Simulation summary

1. MnGaRuO6 (P42nm, no. 102): r²SCAN+U principal EFG component Vzz at the Mn site -1.19 ×10²¹ V/m², EFG asymmetry parameter η at the Mn site 0.20, magnitude of e²qQ/h at the Mn site 9.46 MHz, highest NQR transition frequency for Mn 2.82 MHz, principal EFG component Vzz at the Ga site -2.11 ×10²¹ V/m², EFG asymmetry parameter η at the Ga site 0.13
2. CaCu5-type SrPt5: DFT-r2SCAN principal EFG component Vzz at the Sr site 6.96 ×10²¹ V/m², EFG asymmetry parameter η at the Sr site 0.00, magnitude of e²qQ/h at the Sr site 51.3 MHz, highest NQR transition frequency for Sr 8.56 MHz
3. TbMn6Sn6 (P6/mmm, no. 191): DFT-r2SCAN principal EFG component Vzz at the Mn site -2.48 ×10²¹ V/m², EFG asymmetry parameter η at the Mn site 0.06, magnitude of e²qQ/h at the Mn site 19.8 MHz, highest NQR transition frequency for Mn 5.94 MHz
4. Sr2VMoO6 (Cmmm): r²SCAN+U principal EFG component Vzz at the Sr site -1.40 ×10²¹ V/m², EFG asymmetry parameter η at the Sr site 0.67, magnitude of e²qQ/h at the Sr site 10.4 MHz, highest NQR transition frequency for Sr 1.66 MHz
5. Li3Tl3MgBr8 (R-3m): r²SCAN+rVV10 principal EFG component Vzz at the Mg site 0.152 ×10²¹ V/m², EFG asymmetry parameter η at the Mg site 0.00, magnitude of e²qQ/h at the Mg site 0.731 MHz, highest NQR transition frequency for Mg 0.219 MHz
6. Ti2Ta4V (P-1, no. 2): DFT-r2SCAN principal EFG component Vzz at the Ti site -0.99 ×10²¹ V/m², EFG asymmetry parameter η at the Ti site 0.73, magnitude of e²qQ/h at the Ti site 5.93 MHz, highest NQR transition frequency for Ti 1.20 MHz, principal EFG component Vzz at the V site 1.61 ×10²¹ V/m², EFG asymmetry parameter η at the V site 0.60
7. Ti8Mo2Fe (C2/m): DFT-r2SCAN principal EFG component Vzz at the Mo site 4.60 ×10²¹ V/m², EFG asymmetry parameter η at the Mo site 0.61, magnitude of e²qQ/h at the Mo site 2.45 MHz, highest NQR transition frequency for Mo 0.690 MHz, principal EFG component Vzz at the Fe site 3.81 ×10²¹ V/m², EFG asymmetry parameter η at the Fe site 0.61
8. SrMg2V2O8 (I41cd, no. 110): DFT-r2SCAN principal EFG component Vzz at the Sr site 2.12 ×10²¹ V/m², EFG asymmetry parameter η at the Sr site 0.70, magnitude of e²qQ/h at the Sr site 15.6 MHz, highest NQR transition frequency for Sr 2.50 MHz, principal EFG component Vzz at the Mg site 0.60 ×10²¹ V/m², EFG asymmetry parameter η at the Mg site 0.93